First-principles data

compound & space group & functional & remark & mixing energy relative to RbSe and RbTe in the P$\bar{6}$2m structure [meV atom⁻¹] \\
\hline
Rb3Te2Se & P3 & DFT (PBEsol) & doubtful: the cell and its end members may not have kept one structure & 6.938 \\